Computed values

r2SCAN predicts that VO3 [R-3m] has an average volume per atom of 12.4 Å³ per atom.

PBEsol gives InAl3AsP3 [Amm2] an E_f of -0.43 eV atom⁻¹.

HSE06 gives Mg2SnS3O [Cm] a lowest optical phonon frequency at Γ (imaginary shown as negative) of 84.97 cm-1.

PET-OMat-S (machine-learned potential) predicts that TiNb [Fd-3m] has an average volume per atom of 17.8 Å³ per atom.

SevenNet-0 (machine-learned potential) predicts that Cs2Rb2OI2 [I4/mmm] has an E_f of -1.40 eV atom⁻¹.

r2SCAN+D3(BJ) gives In3GaSe2S2 [R3m] (at a pressure of 4.5 GPa) an average volume per atom of 23.9 Å³ per atom.

MS-PBEl predicts that ZrBiSe [Immm] has an electronic density of states near the Fermi level (within about 0.2 eV) of 0.249 states/eV per atom.

PBEsol gives NbRh4Al5 [P4/mmm] a c33 of 275.0 GPa, a c44 of 124.8 GPa, a Poisson's ratio (Hill) of 0.277, a polycrystalline P-wave velocity of 6.567 km/s, a transverse elastic wave velocity in the polycrystal of 3.645 km/s and a θD from the mean sound velocity of 504.2 K.

SOGGA gives BaCuAgSnS3Se [P1] a directional harmonic mean hole mass ⟨1/mh*⟩⁻¹ of 0.788 m_0.

HSE06 gives Rb2VI3F [Immm] a calculated density of 4.260 g/cm^3, an average nearest-neighbor distance of 2.898 Å, a cell parameter a of 4.264 Å, a lattice parameter b of 5.942 Å, a lattice constant c of 19.13 Å and a mean bond length between the Rb site and its 7 nearest neighbours of 3.650 Å.

LDA predicts that PdPt7Ge2 [Cm] has a calculated bandgap of 0.00 eV.

r2SCAN+rVV10 gives Lu4O [Pm-3m] a calculated bandgap of 0.00 eV.